First-principles data

HfO2(-111) (monoclinic, hydroxylated, 2.3 terminal OH nm⁻² + 2.3 bridging OH nm⁻²), C atom (in C5H12CuSi; bonded to 2 H, C and Cu) of the adsorbed product of the step O-H* + Cu(hfac)(vtms) → O-Cu(vtms)* + Hhfac (vtms = vinyltrimethylsilane), coverage 0.76 per nm² / r2SCAN+rVV10 (remark: the product may have lower forms) / C–H bond length 1.09 Å / internuclear distance of the carbon-carbon bond 1.40 Å / C–Cu bond length 1.96 Å / perpendicular height above the outermost heavy atom of the adsorbate-free substrate 2.6 Å